Simulation summary

Formula  Case  Functional  Remark  Result
amorphous mixed oxide of indium, gallium and zinc in the atomic proportions 3:1:2  In atom (bonded to 5 O; to 6 O without the defect; 2.51 Å from the defect) at an O vacancy holding one H (charge +1; as H on metal; the missing O was bonded to 1 In, 1 Ga and 2 Zn; nearest metals Zn at 2.0 Å, Zn at 2.0 Å, In at 2.5 Å, Ga at 2.9 Å and Ga at 3.2 Å)  DFT-r2SCAN  such values missed their lab check, which had only other elements; a learned potential made the glass  ¹¹⁵In quadrupolar coupling constant C_Q 222 MHz; asymmetry parameter η of the electric field gradient tensor 0.31
gas-phase dissociation IrMeF3 → IrMeF2 + F  -  r2SCAN-D4//ωB97X-D3(BJ)  not checked against measurements; a ground state's spin is unsure  bond strength (BDE, 0 K) 3.15 eV
tetragonal (P42/nmc) ZrO2 with Y on 12.5% of the cation sites, Ge on 6.25% of the cation sites and compensating vacancies on 3.12% of the O sites  stress-free, one quasi-random Zr26Y4Ge2O62 cell  r2SCAN+rVV10  not checked against measurements  orientationally averaged ε∞ 4.87
gas-phase dissociation In(NEtMe)3 → In(NEtMe)2 + NEtMe  -  r2SCAN-D4//ωB97X-D3(BJ)  not checked against measurements  bond strength (BDE, 0 K) 1.91 eV